{"compound": "Mg5S2Te3", "space_group": "I-4m2", "system": "+3.6% shear strain between [110] and [001]", "method": "PET-OMAD-S (machine-learned potential)", "strain energy per atom [meV/atom]": 1.974, "shear stress component [GPa]": 0.633}
{"compound": "GeSi5N8", "space_group": "F-43m", "system": "under uniaxial strain of +0.8% in the [111] direction", "method": "GGA-PBEsol", "strain energy per atom [meV/atom]": 1.166, "tension-positive uniaxial stress [GPa]": 5.454}
{"compound": "delafossite silver aluminium oxide", "space_group": "R-3m", "system": "under uniaxial strain of -2.25% in the [1-100] direction", "method": "PET-OMAD-S (machine-learned potential)", "strain energy per atom [meV/atom]": 4.906, "tension-positive uniaxial stress [GPa]": -6.381}
{"compound": "AlBN2", "space_group": "R3m", "system": "uniaxial ε_[0001] = +1.5%, ε_⊥ = 0", "method": "r²SCAN", "strain energy per atom [meV/atom]": 3.822, "tension-positive uniaxial stress [GPa]": 10.39}
{"compound": "InAlP2", "space_group": "P3m1", "system": "-2.25% uniaxial strain along [0001], other dimensions held", "method": "DFT-LDA", "strain energy per atom [meV/atom]": 5.894, "tension-positive uniaxial stress [GPa]": -3.756}
{"compound": "Ge3Ga3Sb3SeS2", "space_group": "P31m", "system": "under uniaxial strain of -2% in the [11-20] direction", "method": "r2SCAN+D3(BJ)", "strain energy per atom [meV/atom]": 2.805, "tension-positive uniaxial stress [GPa]": -1.708}
{"compound": "delta-AuSn", "space_group": "P63/mmc", "system": "under uniaxial strain of +2% in the [1-100] direction", "method": "SevenNet-l3i5 (machine-learned potential)", "strain energy per atom [meV/atom]": 1.145, "tension-positive uniaxial stress [GPa]": 0.777}
{"compound": "MgZnIn4O8", "space_group": "F-43m", "system": "under uniaxial strain of -2.25% in the [111] direction", "method": "r²SCAN", "strain energy per atom [meV/atom]": 3.951, "tension-positive uniaxial stress [GPa]": -4.351}
{"compound": "PtAu2", "space_group": "C2/m", "system": "+2.4% uniaxial strain along [100]", "method": "EAM (force field)", "strain energy per atom [meV/atom]": 2.504, "tension-positive uniaxial stress [GPa]": 2.092}
{"compound": "C", "space_group": "Fd-3m", "system": "+3.38% shear strain between [001] and [110]", "method": "DFT-LDA", "strain energy per atom [meV/atom]": 11.65, "shear stress component [GPa]": 20.05}
{"compound": "Cu2SiS3", "space_group": "Cmc21", "system": "-1% biaxial strain in the (001) plane", "method": "GGA-PBEsol", "strain energy per atom [meV/atom]": 1.974, "average in-plane normal stress (+ tensile, − compressive) [GPa]": -1.871}
{"compound": "CuCd2InSe4", "space_group": "Cm", "system": "-1% biaxial strain parallel to (010)", "method": "SevenNet-0 (machine-learned potential)", "strain energy per atom [meV/atom]": 1.010, "average in-plane normal stress (+ tensile, − compressive) [GPa]": -0.579}